gaseous Zr(OOH)Cl3 by ωB97X-D3(BJ) => dipole moment 2.52 D
gaseous AsF2 by PBE0-D3(BJ) => dipole moment 2.23 D, HOMO energy -6.63 eV, calculated HOMO-LUMO gap 3.70 eV, zero-point energy 9.9 kJ/mol, standard entropy at 298 K 277 J/(mol K), harmonic wavenumber of the strongest infrared band 682 cm-1
gaseous Zr(C6H7N2)2(NMe2)2 (C6H7N2 has SMILES CN=c1cccc[n-]1), from the crystal with space group Fdd2, 2 formula units per primitive cell, hypothetical packing copied from the Ti analogue by rev-vdW-DF2 => dipole moment 1.06 D, mean Zr-N bond length 2.221 Å
gaseous ZrCl3(NMe2), name: trichloro(dimethylamido)zirconium by ωB97M-V without VV10//ωB97X-D3(BJ) => dipole moment 3.63 D
isolated neutral Li–Rh atom pair, lowest electronic state found, positive if the Rh end is positive by scalar-relativistic r2SCAN => dipole moment (0.8 Å apart) 2.61 D, dipole moment (0.9 Å apart) 2.25 D, dipole moment (1 Å apart) 1.76 D, dipole moment (1.1 Å apart) 1.20 D, dipole moment (1.2 Å apart) 0.63 D, dipole moment (1.3 Å apart) 0.07 D
gaseous SeCl(OtBu) by PBE0-D3(BJ) => dipole moment 2.57 D, HOMO energy -6.51 eV, calculated HOMO-LUMO gap 4.66 eV, zero-point energy 333.8 kJ/mol, standard entropy at 298 K 403 J/(mol K), harmonic wavenumber of the strongest infrared band 887 cm-1
gaseous Hf(CH3NCH2)(N(CH3)2)3 by ωB97X-D3(BJ) => dipole moment 1.38 D
isolated neutral Ar–Hf atom pair, lowest electronic state found, positive if the Hf end is positive by scalar-relativistic r2SCAN => dipole moment (0.7 Å apart) -2.67 D, dipole moment (0.8 Å apart) -1.33 D, dipole moment (0.9 Å apart) 0.04 D, dipole moment (1 Å apart) -1.72 D, dipole moment (1.1 Å apart) -0.94 D, dipole moment (1.2 Å apart) -0.20 D
gaseous AlH2F by PBE0-D3(BJ) => dipole moment 1.42 D, HOMO energy -8.81 eV, calculated HOMO-LUMO gap 7.37 eV, zero-point energy 40.1 kJ/mol, standard entropy at 298 K 241 J/(mol K)
gaseous Si(NHtBu)(NMe2)3 by PBE0-D3(BJ) => dipole moment 0.35 D, HOMO energy -5.82 eV, calculated HOMO-LUMO gap 5.55 eV, zero-point energy 1019.5 kJ/mol, standard entropy at 298 K 615 J/(mol K), harmonic wavenumber of the strongest infrared band 2974 cm-1
gaseous ZrCl3 by PBE0-D3(BJ) => dipole moment 0.00 D, HOMO energy -6.25 eV, calculated HOMO-LUMO gap 3.61 eV, zero-point energy 8.6 kJ/mol, standard entropy at 298 K 342 J/(mol K), harmonic wavenumber of the strongest infrared band 423 cm-1
gaseous O3, name: ozone by ωB97M-V without VV10//ωB97X-D3(BJ) (remark: spin-contaminated) => dipole moment 0.57 D, mean static electronic polarizability 2.76 Å³